Computed values

At the r2SCAN meta-GGA level, the Sc-Rh-Ir-Ga compound Sc2RhIrGa4 [Amm2, orthorhombic] shows a shear modulus of 36.0 GPa, a Young's modulus of 98.7 GPa, a Poisson ratio of 0.37, a density of 8.30 g/cm³, a hydrostatic bulk modulus of 125 GPa and a universal anisotropy index of 3.6.